DFT results

At the PET-OMat-S (machine-learned potential) level, substitutional cobalt on the copper site (Co_Cu) in orthorhombic AgCuS (space group Cmcm) (under +1.5% of biaxial strain in the (001) plane, 1 in 8) shows an energy of substitution of 0.88 eV.

At the PBE+D3(BJ) level, substitutional tellurium on the antimony site (Te_Sb) in tetragonal MgAgSb (space group I-4m2) (under +1.2% of biaxial strain in the (001) plane, 1 in 8) shows a density of electronic states g(E) within roughly 0.4 eV on either side of the Fermi level of 0.175 states/eV per atom.